DFT results

At the r2SCAN+rVV10 level, tetragonal ScGaTeO6 in P42nm shows a ΔEf of -2.23 eV atom⁻¹. According to r2SCAN+rVV10, trigonal RbPt2RhSe6 (rubidium platinum rhodium selenide) in P-31m has a K0 of 31 GPa. At the r2SCAN meta-GGA level, monoclinic CaY6ThC10 (calcium yttrium thorium carbide) in Pm shows a modulus of rigidity of 53 GPa and a Young's modulus of 135 GPa. At the DFT (PBEsol) level, orthorhombic AlTiCS2 in Cmcm shows a calculated E_gap of 0.00 eV. According to r2SCAN+rVV10, the (100) face of α-PbO2-type GeO2 has an ionization potential (semilocal DFT) of 9.27 eV and an electron affinity (semilocal DFT) of 6.38 eV. At the r2SCAN meta-GGA level, orthorhombic Ca2HfO4 (calcium hafnium oxide) in Pmc21 shows a density of 5.55 g/cm³ and a cohesive energy of 6.60 eV atom⁻¹. According to HSE06 hybrid DFT, double perovskite NaBa2ReO6 has a calculated E_gap of 3.30 eV. According to HSE06 hybrid DFT, monoclinic Ga3AsS3 in Cc has a calculated Eg (direct) of 2.65 eV and a calculated fundamental gap including spin–orbit effects of 2.64 eV. According to r2SCAN+D4, the (103) face of orthorhombic BiCu2SbSe2S2 in Pmn21 has a surface energy of 0.43 J/m2. At the r2SCAN meta-GGA level, hexagonal Rb5Ti4O6F9 in P63/mmc shows a self-trapping energy EST for electrons of 0.67 eV, an energy of the self-trapped electron level below the conduction band edge of 1.69 eV and an electron self-trapping energy at a metal or metalloid site of 0.67 eV. According to r2SCAN meta-GGA, orthorhombic CmC2 in Cmcm has a ΔEf of -0.17 eV atom⁻¹. According to r2SCAN meta-GGA, monoclinic Bi2CrGeO8 in P21/m has a density of 6.18 g/cm³ and a cohesive energy of 4.52 eV atom⁻¹. At the r2SCAN+rVV10 level, a He interstitial (He_i) in hexagonal Nb3TeS3 in P63/m shows a binding energy for single-He insertion of 0.04 eV, a relaxation volume Ω_rel of an interstitial helium atom of -0.4 Å^3 and a net cell magnetic moment change ΔM for one added He atom of 0.00 μB. At the HSE06 hybrid DFT level, Ba3In2O5Cl2 in I4/mmm shows a calculated E_gap of 3.01 eV. At the r2SCAN+rVV10 level, orthorhombic BeSnP2 (beryllium tin phosphide) in Pna21 shows a modulus of rigidity of 55 GPa and a Young's modulus of 134 GPa. According to r2SCAN+rVV10, the (100) face of monoclinic LuGeSe3 in P21/c has a surface energy of 0.39 J/m2. At the r2SCAN+rVV10 level, Ag10GaAl5F28 in P-1 shows a K0 of 68 GPa. At the r2SCAN+rVV10 level, the (0001) surface of Ir2Be in P-3m1 shows a WF of 5.69 eV. According to r2SCAN meta-GGA, tetragonal ScHfSi (scandium hafnium silicide) in P4/nmm has a volume of 20.1 A^3/atom. According to G0W0 from r2SCAN, cubic Mg3HgTe4 (magnesium mercury telluride) in P-43m (start: r²SCAN) has a minimum direct band gap Eg (G0W0 on r2SCAN) of 2.56 eV and an energy difference between the lowest direct and fundamental quasiparticle gaps (G₀W₀, r²SCAN starting point) of 0.00 eV. At the r2SCAN+rVV10 level, tetragonal NaZrAl4Si (sodium zirconium aluminum silicide) in P4/nmm (spin-paired calculation) shows a density of 3.20 g/cm³, a cohesive energy of 4.10 eV atom⁻¹ and a N(EF) of 0.296 per eV per atom. At the r2SCAN+D4 level, Y8C3 in R-3m (remark: the magnetic order is undecided) shows a total magnetic moment per atom of 0.20 μB/atom. At the r2SCAN meta-GGA level, La3Ti2N6 in I4/mmm shows a modulus of rigidity of 78 GPa and a Young's modulus of 201 GPa. According to r2SCAN meta-GGA, hexagonal Zr3Nb2Ga3B (zirconium niobium gallium boride) in P63/mcm has a density of 7.32 g/cm³, an energy above the convex hull of competing phases of 54 meV per atom, a cohesive energy of 5.59 eV atom⁻¹ and a N(EF) of 0.74 per eV per atom. According to r2SCAN meta-GGA, the (210) face of monoclinic Co4SiP3 in Pm has a surface energy of 1.75 J/m2. At the r2SCAN meta-GGA level, Li3V(SO4)3 in P-1 (remark: the magnetic order is undecided) shows a largest atomic magnetic moment of 1.56 μB, a spontaneous magnetization of 0.10 T and a min(E_non-FM) − EFM of 0.0 meV per magnetic atom. According to r2SCAN+rVV10, KBe6I13 in R-3 has a K0 of 12 GPa. At the r2SCAN meta-GGA level, the (010) surface of WMo in Cmmm shows a surface energy of 3.27 J/m2. According to HSE06 hybrid DFT, Na2BaCuGaSi3 in Pmn21 has a calculated E_gap of 0.00 eV. At the r2SCAN+rVV10 level, the (11-20) face of trigonal K3Sc3Te2Se4 in P-3m1 shows a surface energy of 0.58 J/m2. At the HSE06 hybrid DFT level, tetragonal ZnIn2Se4 (zinc indium selenide) in I-4 shows a calculated Eg (direct) of 1.95 eV and a calculated fundamental gap including spin–orbit effects of 1.80 eV. In the lab, it shows a smallest direct gap of 1.82 eV (thiogallate, 300 K, optical) and a band gap of 1.82 eV (defect chalcopyrite, 298 K). At the r2SCAN meta-GGA level, orthorhombic SrNbO3 (strontium niobium oxide) in Cmcm shows a weighted surface energy of the Wulff shape of 1.03 J/m2, a Wulff area ratio A_{hkl}/A_total for the dominant form of 34 %, a flatness of the minimum-surface-energy crystal shape of 1.33, an elongation of the equilibrium crystal habit of 1.15, a Wulff shape sphericity Ψ of 0.88 and a formation energy of a 5 nm nanoparticle of -2.929 eV atom⁻¹.